Calculated properties

Ag7Au11In2 [Pmm2, #25] by r2SCAN → V/N 18 Å³/atom
Al3Cu2PdRhZn [P4mm, #99] by r2SCAN → largest local moment 0.14 μ_B, saturation magnetisation μ_0M_s 0.02 T, absolute spin polarisation at the Fermi level 9 %
Hf11N12 [P-3m1, #164] by r2SCAN → theoretical band gap 0.0 eV
YGaTe [P-3m1] by r²SCAN+rVV10 → V/N 28 Å³/atom
Cs4Ta2Ni3Zn2As7 [P-4m2] by r²SCAN+rVV10 → exfoliation energy 11.1 meV Å⁻²
Cu3Mg2O6Sb [C2/m, #12] by HSE06 → net magnetization 0.0 μ_B/atom
O5ReTl2 [P321, #150] by HSE06 → theoretical band gap 3.7 eV
Ge2NiTh [Cmcm, #63] by r2SCAN → ρ_calc 9.71 g/cm³, ΔE vs. competing phases -42 meV/atom, cohesive energy per atom 5.34 eV atom⁻¹, density of states at the Fermi level 0.31 per eV per atom
AgKO [I4/mmm, #139] by HSE06 → net magnetization 0.0 μ_B/atom
In2N9Ti8 [R-3m, #166], neutral vacancy on the indium sublattice by r2SCAN → vacancy-induced change in total magnetic moment 0.00 μ_B
CdMn2FeTe4 [I-42m] by r²SCAN+rVV10 → ρ_calc 5.29 g/cm³, ΔE vs. competing phases 68 meV/atom, cohesive energy per atom 3.27 eV atom⁻¹
Ag11V12O36 [Cm] by r2SCAN → bulk modulus B 82 GPa